Compound & Space group & Case & Functional & E$_{vac}$ − E$_{CBM}$ [eV] \\
\hline
PbO & #31 & isolated sheet, 2-layer & vdW-DF2 & 2.63 \\